Formula & Symmetry & System & Functional & Remark & Result \\
\hline
AlNbV$_{2}$ & I4/mmm, #139 & - & r²SCAN+rVV10 & - & near-Fermi-level density of states (DOS, window half-width ≈ 0.4 eV) 0.775 states/eV per atom; energy relative to the composition-weighted average of V$_{3}$Al and Nb$_{3}$Al in their P4/mmm forms 56.45 meV per atom \\
ZrNi2Si2 & Fmmm & - & AM05 & - & near-Fermi-level density of states (DOS, window half-width ≈ 0.4 eV) 0.600 states/eV per atom \\
TaW5 & P-1 & - & r²SCAN+D3(BJ)+SOC & - & near-Fermi-level density of states (DOS, window half-width ≈ 0.4 eV) 0.335 states/eV per atom \\
Hf6N2O & P-31m & - & GGA-PBEsol & - & near-Fermi-level density of states (DOS, window half-width ≈ 0.4 eV) 0.653 states/eV per atom \\
Ir$_{3}$O$_{8}$W & Immm, #71 & - & r²SCAN & - & near-Fermi-level density of states (DOS, window half-width ≈ 0.4 eV) 0.349 states/eV per atom; spin polarization ratio near the Fermi energy 24.06 %; largest local magnetic moment (spin contribution) 0.358 Bohr magnetons \\
Fe6Co2NiPd3 & C2/m & - & r²SCAN & doubtful: it relaxed to a cell whose proportions differ from the given one's by over 8% & near-Fermi-level density of states (DOS, window half-width ≈ 0.4 eV) 0.697 states/eV per atom; spin polarization ratio near the Fermi energy -67.46 %; highest Γ-point phonon frequency of the simulation cell 302.6 cm-1; largest local magnetic moment (spin contribution) 3.203 Bohr magnetons \\
Ag$_{2}$Cu$_{2}$LaLuZn$_{6}$ & Imm2, #44 & -1.6% isotropic strain within the (010) plane & HSE & - & near-Fermi-level density of states (DOS, window half-width ≈ 0.4 eV) 0.376 states/eV per atom; strain energy per atom 4.666 meV per atom; average in-plane stress (tensile positive) -2.723 GPa \\
YNi4Sn & Cmmm & - & HSE & - & near-Fermi-level density of states (DOS, window half-width ≈ 0.4 eV) 0.498 states/eV per atom \\
AsSSc$_{2}$ & C2/m, #12 & - & r²SCAN & - & near-Fermi-level density of states (DOS, window half-width ≈ 0.4 eV) 0.402 states/eV per atom \\
NiSi$_{4}$Ti & C2/m, #12 & - & HSE & - & near-Fermi-level density of states (DOS, window half-width ≈ 0.4 eV) 0.269 states/eV per atom \\
HfSc3Ta4Ga4 & I4mm & -3% uniaxial strain along [100] & GGA-PBEsol & - & near-Fermi-level density of states (DOS, window half-width ≈ 0.4 eV) 0.771 states/eV per atom; applied uniaxial stress (σ > 0 for tension) -8.114 GPa \\
Mo6AlGe & Pm-3 & - & r²SCAN+SOC & - & near-Fermi-level density of states (DOS, window half-width ≈ 0.4 eV) 0.450 states/eV per atom; energy relative to the composition-weighted average of Mo$_{3}$Ge and Mo$_{3}$Al in their Pm$\bar{3}$n forms -13.88 meV per atom \\
TaNb7AlGaGe2 & P1 & - & vdW-DF2 & - & near-Fermi-level density of states (DOS, window half-width ≈ 0.4 eV) 0.778 states/eV per atom; energy relative to the composition-weighted average of Ta$_{8}$AlGaGe$_{2}$ and Nb$_{8}$AlGaGe$_{2}$ in their P422 forms -0.723 meV per atom \\
AgSn & P2/m & - & rev-vdW-DF2 & - & near-Fermi-level density of states (DOS, window half-width ≈ 0.4 eV) 0.339 states/eV per atom \\
Ti2Al3Ag3 & Pm & - & r²SCAN & doubtful: the cells may differ in a second way, such as a distortion that only some of them made, so their differences needn't come from the stated change & near-Fermi-level density of states (DOS, window half-width ≈ 0.4 eV) 0.528 states/eV per atom; highest Γ-point phonon frequency of the simulation cell 335.8 cm-1 \\
B$_{4}$HfV & Pmma, #51 & 2/2 superlattice & TPSS & - & near-Fermi-level density of states (DOS, window half-width ≈ 0.4 eV) 0.366 states/eV per atom \\